First-principles data

According to r2SCAN, NbAu4Zn3 (P4/mmm) (remark: metallic, and in good metals electrons carry most of the heat) has a ratio of bulk to shear moduli (K/G) of 4.12, a longitudinal sound velocity vL of 3.75 km/s, a transverse speed of sound of 1.61 km/s, an average speed of sound of 1.82 km/s, a Debye temperature θD of 214 K and a minimum phonon thermal conductivity of 0.61 W/(m K).
According to r2SCAN+rVV10, InSn2GeTe4 (#10) has an imaginary part of the interband dielectric function at 3 eV of 16 and an imaginary part of the interband dielectric function at 5 eV of 2.7.